{"compound": "NbMoAl10", "space_group": "R-3", "system": "-2% uniaxial strain along [0001]", "method": "r²SCAN", "density of states within about 0.4 eV of the Fermi level [states/eV per atom]": 0.191}
{"compound": "CoPdSi", "space_group": "P-62m", "system": "spins alternating (0001) planes", "method": "PBEsol", "density of states within about 0.4 eV of the Fermi level [states/eV per atom]": 0.863, "largest spin moment on one atom [μB]": 0.000, "energy relative to the ferromagnetic start [meV per Co atom]": 5.59}
{"compound": "TaW2N3", "space_group": "P-6m2", "method": "PBEsol", "density of states within about 0.4 eV of the Fermi level [states/eV per atom]": 0.383}
{"compound": "YSc6N7", "space_group": "R-3m", "system": "-1% biaxial strain in the (0001) plane", "method": "PBEsol", "density of states within about 0.4 eV of the Fermi level [states/eV per atom]": 0.045, "energy relative to the unstrained cell [meV/atom]": 3.623, "mean in-plane stress, positive in tension [GPa]": -4.834}
{"compound": "Co2SiO4 (cobalt(II) orthosilicate)", "space_group": "Fd-3m", "system": "spins alternating (001) planes", "method": "PBEsol", "remark": "doubtful", "density of states within about 0.4 eV of the Fermi level [states/eV per atom]": 0.827}
{"compound": "WMo6C7", "space_group": "P-6m2", "method": "WC", "density of states within about 0.4 eV of the Fermi level [states/eV per atom]": 0.213}
{"compound": "Zr3CN2", "space_group": "C2/m", "system": "C2/m order with 44% unlike pairs", "method": "vdW-DF-cx", "density of states within about 0.4 eV of the Fermi level [states/eV per atom]": 0.282}
{"compound": "LuBa2Cu3O6", "space_group": "P4/mmm", "method": "LDA", "remark": "doubtful", "density of states within about 0.4 eV of the Fermi level [states/eV per atom]": 0.226}
{"compound": "HfTaO4", "space_group": "I41/a", "method": "revPBE", "remark": "doubtful", "density of states within about 0.4 eV of the Fermi level [states/eV per atom]": 0.590}
{"compound": "ordered Ta0.5Nb0.5Co2", "space_group": "P-3m1", "method": "WC", "density of states within about 0.4 eV of the Fermi level [states/eV per atom]": 1.460, "spin polarisation near the Fermi level [%]": -9.46, "largest spin moment on one atom [μB]": 0.806}
{"compound": "Ta3VC4", "space_group": "C2/m", "system": "R-3m order", "method": "LDA", "density of states within about 0.4 eV of the Fermi level [states/eV per atom]": 0.382}
{"compound": "Hf4Co7Ge6", "space_group": "Im-3m", "system": "-0.75% biaxial strain in the (110) plane", "method": "rev-vdW-DF2", "density of states within about 0.4 eV of the Fermi level [states/eV per atom]": 0.473}
{"compound": "NaGe5", "space_group": "P-421m", "system": "+1% uniaxial strain along [110]", "method": "PBEsol", "density of states within about 0.4 eV of the Fermi level [states/eV per atom]": 0.204, "uniaxial stress, positive in tension [GPa]": 1.275}
{"compound": "ordered FeSn0.25Ge1.75", "space_group": "Amm2", "system": "+1% biaxial strain in the (100) plane", "method": "PBEsol", "density of states within about 0.4 eV of the Fermi level [states/eV per atom]": 0.539, "spin polarisation near the Fermi level [%]": -26.34, "largest spin moment on one atom [μB]": 1.285, "energy relative to the unstrained cell [meV/atom]": 2.305, "mean in-plane stress, positive in tension [GPa]": 2.819}
{"compound": "TaNbTiN3", "space_group": "P-6m2", "method": "PBE", "density of states within about 0.4 eV of the Fermi level [states/eV per atom]": 0.361}
{"compound": "Si3Sb4", "space_group": "P63/m", "method": "LAK", "remark": "doubtful", "density of states within about 0.4 eV of the Fermi level [states/eV per atom]": 0.246}
{"compound": "TiV2NbSi8", "space_group": "Pmm2", "method": "PBE", "density of states within about 0.4 eV of the Fermi level [states/eV per atom]": 0.537}
{"compound": "Si11C", "space_group": "Pm", "system": "-0.5% biaxial strain in the (001) plane", "method": "PBE", "density of states within about 0.4 eV of the Fermi level [states/eV per atom]": 0.067, "energy relative to the unstrained cell [meV/atom]": 0.690, "mean in-plane stress, positive in tension [GPa]": -1.127}
{"compound": "BaPtSi", "space_group": "P213", "method": "rVV10", "density of states within about 0.4 eV of the Fermi level [states/eV per atom]": 0.288}
{"compound": "WTiV2O8", "space_group": "Cmmm", "method": "PBE", "density of states within about 0.4 eV of the Fermi level [states/eV per atom]": 0.472, "spin polarisation near the Fermi level [%]": 56.64, "largest spin moment on one atom [μB]": 1.049}
{"compound": "Co8Si3Ge", "space_group": "Pm", "system": "spins ferromagnetic", "method": "PBEsol", "density of states within about 0.4 eV of the Fermi level [states/eV per atom]": 1.000, "spin polarisation near the Fermi level [%]": -6.36, "largest spin moment on one atom [μB]": 0.326}
{"compound": "Ta3SnS6", "space_group": "P63/mcm", "system": "+2% biaxial strain in the (11-20) plane, other dimensions held", "method": "PBEsol", "density of states within about 0.4 eV of the Fermi level [states/eV per atom]": 0.262, "energy relative to the unstrained cell [meV/atom]": 7.974, "mean in-plane stress, positive in tension [GPa]": 3.091}
{"compound": "ZrTa3Nb4N8", "space_group": "P3m1", "system": "-1% biaxial strain in the (0001) plane", "method": "rev-vdW-DF2", "density of states within about 0.4 eV of the Fermi level [states/eV per atom]": 0.223}
{"compound": "MnVO4", "space_group": "P21/c", "system": "+1.6% biaxial strain in the (010) plane", "method": "WC", "density of states within about 0.4 eV of the Fermi level [states/eV per atom]": 0.332, "spin polarisation near the Fermi level [%]": 65.17, "largest spin moment on one atom [μB]": 3.033}